Calculated properties

* AlB3N4 in Pmm2, orthorhombic: PBE+D3(BJ) calculated electronic band gap 2.43 eV
* HgZn2Sn in F-43m, cubic, in the HgZn2Pb lattice: GGA-PBE calculated electronic band gap 0.00 eV